When RuPtPdNi [Pmmm] is calculated with PET-OMat-S (machine-learned potential), the formation energy is 0.14 eV/atom.

We ran GGA-PBE on Ru2Ni2SiGe3 [#6] and found that its formation energy is -0.31 eV/atom.

When MgZrO3 [#99] is calculated with SevenNet-0 (machine-learned potential), the formation energy is -2.75 eV/atom.

We ran GGA-PBE on a sheet of MoReSe4 and found that its formation energy is -0.41 eV/atom.

When BiSb5Te6 [#156] is calculated with LDA (remark: doubtful: it includes the strain energy of another functional's geometry), the formation energy is -0.13 eV/atom.

When Mn3SeO6 [#146] is calculated with RPBE (remark: doubtful: it includes the strain energy of another functional's geometry), the formation energy is -1.09 eV/atom.

When La6PbSn [#123] is calculated with r²SCAN, the formation energy is -0.52 eV/atom.

We ran GGA-PBE on Ta2Nb4C3 [C2/m] (C2/m order with 44% unlike pairs) and found that its formation energy is -0.58 eV/atom.